a Ge dangling bond (backed by three Si) near the interface of SiO2 on relaxed Si0.75Ge0.25(001), 0.6 Å into the Si0.75Ge0.25 from interface 2; TASK (remark: one site in one model; one charge is only metastable; the same calculation in HSE06 failed its lab check on Si and SiC); transition level above valence band of Si0.75Ge0.25 (+1/0): -0.87 eV